RPBE on r²SCAN+rVV10 geometries run on a shorted capacitor of polar (Pca21) Hf0.5Zr0.5O2 (001) between W(110) electrodes, 8 cation planes thick, ordered alloy, bcc W strained to fit the film, abrupt single-domain model, polarization counted from cubic fluorite, with 1/6 O added for each outermost cation at its top interface, polarized toward the top interface (remark: not checked against measurements) finished: n-type Schottky barrier shift at the top interface with respect to the stoichiometric case = -0.02 eV
TASK on r²SCAN+rVV10 geometries run on (111)-oriented polar orthorhombic Hf0.5Zr0.5O2 (space group Pca2_1) between short-circuited (0001)-oriented ruthenium electrodes, 6 cation planes thick, ordered alloy, hcp Ru strained to fit the film, abrupt single-domain model, polarization counted from cubic fluorite, with Si in place of all the outermost cations at its top interface, polarized toward the top interface (remark: not checked against measurements; the film became distorted at an interface) finished: n-type Schottky barrier shift at the top interface with respect to the stoichiometric case = 0.34 eV
PBEsol on r²SCAN+rVV10 geometries run on a shorted capacitor of polar (Pca21) Hf0.5Zr0.5O2 (001) between Mo(110) electrodes, 8 cation planes thick, ordered alloy, bcc Mo strained to fit the film, abrupt single-domain model, polarization counted from cubic fluorite, with 1/6 O added for each outermost cation at its top interface, polarized away from the top interface (remark: not checked against measurements) finished: n-type Schottky barrier shift at the top interface with respect to the stoichiometric case = -0.16 eV
TASK on r²SCAN+rVV10 geometries run on a shorted capacitor of tetragonal (P4mm) PbTiO3 (001) between Pt(001) electrodes, 17 cation planes thick, ending in TiO2, fcc Pt strained to fit the film, abrupt single-domain model, with Zr in place of all the outermost cations at its top interface, polarized away from the top interface (remark: not checked against measurements) finished: n-type Schottky barrier shift at the top interface with respect to the stoichiometric case = -0.36 eV